{"formula": "La6In2N", "case": "(111) film, about 12 Å thick (on the ordered crystal's own axes)", "xc": "PBEsol", "electron work function [eV]": 3.1}
{"formula": "tetragonal BaIr2BAs", "sg": "I4mm", "case": "(100)-oriented surface, slab thickness = 7.9 Å", "xc": "r2SCAN", "electron work function [eV]": 3.8}
{"formula": "triclinic intermetallic Ag7Cu2", "sg": "P-1", "case": "(001)-oriented surface, slab thickness = 12.0 Å", "xc": "r2SCAN", "electron work function [eV]": 4.3}
{"formula": "monoclinic Sc2NO", "sg": "C2/c", "case": "(110)-oriented surface, slab thickness = 9.5 Å", "xc": "HSE06", "electron work function [eV]": 3.3}
{"formula": "orthorhombic intermetallic VPt5Ni6", "sg": "Immm", "case": "(001)-oriented surface, slab thickness = 11.3 Å", "xc": "r2SCAN", "electron work function [eV]": 5.2}
{"formula": "tetragonal ThPt2B2C", "sg": "I4/mmm", "case": "(100)-oriented surface, slab thickness = 5.7 Å", "xc": "r2SCAN", "electron work function [eV]": 4.3}
{"formula": "hexagonal calcium palladium indium germanide (Ca3Pd2In3Ge)", "sg": "P-62m", "case": "(10-10)-oriented surface, slab thickness = 19.7 Å", "xc": "HSE12s", "electron work function [eV]": 3.0}
{"formula": "intermetallic Pd2Au5Ag2", "case": "(001)-oriented film, ~8 Å thick, indexed on the ordered crystal's axes", "xc": "PBEsol", "electron work function [eV]": 4.9}
{"formula": "tetragonal magnesium zirconium antimonide (MgZrSb)", "sg": "P4/nmm", "case": "(001)-oriented surface, slab thickness = 14.7 Å", "xc": "HSE12+SOC", "remark": "doubtful", "electron work function [eV]": 3.9}
{"formula": "monoclinic Sc5SiS5", "sg": "C2/m", "case": "(100)-oriented surface, slab thickness = 11.0 Å", "xc": "HSE06", "electron work function [eV]": 3.5}
{"formula": "cubic tantalum (Ta)", "sg": "Im-3m", "case": "(001)-oriented surface, slab thickness = 11.5 Å", "experimental value": "work function = 4.15 eV (single crystal, (001) face)", "xc": "PBEsol", "electron work function [eV]": 3.9}
{"formula": "monoclinic intermetallic Au2Pd3Sn2", "sg": "C2/m", "case": "(100)-oriented surface, slab thickness = 9.0 Å", "xc": "PBEsol", "electron work function [eV]": 4.7}
{"formula": "tetragonal tantalum niobium germanide (Ta2NbGe2)", "sg": "P4/mbm", "case": "(100)-oriented surface, slab thickness = 3.4 Å", "xc": "LDA", "electron work function [eV]": 4.7}
{"formula": "tetragonal intermetallic AuCu8", "sg": "I4/mmm", "case": "(101)-oriented surface, slab thickness = 9.9 Å", "xc": "r2SCAN", "electron work function [eV]": 4.5}
{"formula": "tetragonal intermetallic TiTa", "sg": "P4/nmm", "case": "(100)-oriented surface, slab thickness = 8.2 Å", "xc": "r2SCAN", "electron work function [eV]": 3.5}
{"formula": "orthorhombic lanthanum copper oxide (La2Cu2O5)", "sg": "Pbam", "case": "(100)-oriented surface, slab thickness = 8.1 Å", "xc": "HSE03", "electron work function [eV]": 3.5}
{"formula": "orthorhombic intermetallic MgAu6Zn5", "sg": "Immm", "case": "(001)-oriented surface, slab thickness = 13.1 Å", "xc": "r2SCAN", "electron work function [eV]": 4.8}
{"formula": "tetragonal intermetallic Hf2FeCu", "sg": "P4/mmm", "case": "(110)-oriented surface, slab thickness = 4.4 Å", "xc": "HSE06", "remark": "doubtful", "electron work function [eV]": 3.8}
{"formula": "monoclinic intermetallic Au9Sn", "sg": "C2/m", "case": "(100)-oriented surface, slab thickness = 4.7 Å", "xc": "r2SCAN", "electron work function [eV]": 5.4}
{"formula": "monoclinic titanium vanadium silicide (Ti2V3Si4)", "sg": "P21/c", "case": "(010)-oriented surface, slab thickness = 12.8 Å", "xc": "vdW-DF3-opt2", "electron work function [eV]": 4.1}
{"formula": "intermetallic Fe3CoNi", "case": "(11-20)-oriented film, thickness ~7 Å, Al replacing the outermost Fe atoms", "xc": "WC", "electron work function [eV]": 4.1}
{"formula": "tetragonal niobium ruthenium germanide (NbRu3Ge2)", "sg": "P4/mmm", "case": "(110)-oriented surface, slab thickness = 4.2 Å", "xc": "r2SCAN", "electron work function [eV]": 4.6}
{"formula": "TaPdZn2", "sg": "P4/mmm", "case": "(110) surface, 4.1 Å film", "xc": "HSE12", "remark": "doubtful: the k-mesh, or the interpolation on it, may be too coarse", "electron work function [eV]": 4.3}
{"formula": "cubic intermetallic YRuRhSn", "sg": "F-43m", "case": "(110)-oriented surface, slab thickness = 6.9 Å", "xc": "PBEsol", "electron work function [eV]": 3.8}